Fe2Pd3Ni, (100) film, about 12 Å thick ({112} on the underlying tetragonal axes), with Ru for the outermost Fe / HSE06 / average DOS within approximately ±0.2 eV of the Fermi level: 0.245 states/eV per atom / spin polarisation near the Fermi level: -33.78 % / maximum site-projected spin moment: 3.623 μ_B
TiV2Ir in F-43m / PET-OMat-S (machine-learned potential) / bulk modulus: 202 GPa
MnRbAs in P4/nmm, neutral vacancy on the arsenic sublattice (V_As), 24-atom supercell, referenced to the pure elements / PBEsol (remark: doubtful: this method may have relaxed the cell to another structure than the given one) / formation energy E_f: 3.20 eV
Ru4WTi5 in P4/mmm, neutral antisite titanium on the tungsten sublattice (Ti_W), 40 atoms/cell / r2SCAN / average DOS within approximately ±0.4 eV of the Fermi level: 0.475 states/eV per atom
CdSiPAs in I212121 / r2SCAN / bulk modulus: 76 GPa
AgMnBr3 in C2/m, neutral Mn-on-Ag antisite, 30-atom cell / rev-vdW-DF2 / net μ_spin per cell: 34 μ_B / maximum site-projected spin moment: 4.334 μ_B
Al6PtSr in P4/mmm, palladium on the platinum site (Pd_Pt), on 1 of 4 sublattice sites / r2SCAN / substitutional energy: 0.93 eV
Ga3In5Te4Se4 in Cm, sheet, 2-layer slab / mBEEF (remark: doubtful) / EA: 4.43 eV